Cu$_{2}$AgI$_{4}$ in I$\bar{4}$, point defect Br$_{I}$, 1 of 20 replaced by DFT-LDA → DOS near E$_{F}$ (about ±0.4 eV) 0.756 states/eV per atom
V$_{7}$ScTa$_{4}$ in C222$_{1}$, mid pair by SCAN+rVV10 (remark: doubtful: the average over energy may be far from the value at the Fermi level itself, and can even change the other way) → DOS near E$_{F}$ (about ±0.4 eV) 1.190 states/eV per atom
Au$_{3}$Pt in C2/m, point defect H$_{i}^{×}$, 32-site supercell by r2SCAN+SOC → DOS near E$_{F}$ (about ±0.4 eV) 0.274 states/eV per atom
AlCr$_{3}$ in Pm$\bar{3}$n, point defect In$_{Al}$, 25% In doping by SCAN → DOS near E$_{F}$ (about ±0.4 eV) 0.683 states/eV per atom
BiPd$_{14}$Zr in P4/mmm, point defect V$_{Pd}^{×}$ (site 2 of 5), 32-site supercell by HSE06 hybrid DFT → DOS near E$_{F}$ (about ±0.4 eV) 0.649 states/eV per atom
AuRuIr$_{2}$Ca$_{2}$ in C2/m by GGA-PBEsol → DOS near E$_{F}$ (about ±0.4 eV) 0.856 states/eV per atom, Voigt–Reuss–Hill shear modulus 60.73 GPa, Young's modulus E in the Hill approximation 161.2 GPa, Poisson's ratio from the Hill-averaged bulk and shear moduli 0.327, isotropic aggregate V$_{P}$ 4.489 km s⁻¹, polycrystalline shear wave velocity 2.276 km s⁻¹
Sn3Si2 in Imma by r2SCAN meta-GGA → DOS near E$_{F}$ (about ±0.4 eV) 0.083 states/eV per atom
Ca10Bi4O3 in I4/mmm, N substituting for O (6-fold site), 1 in 6 by GGA-PBEsol (remark: doubtful) → DOS near E$_{F}$ (about ±0.4 eV) 0.399 states/eV per atom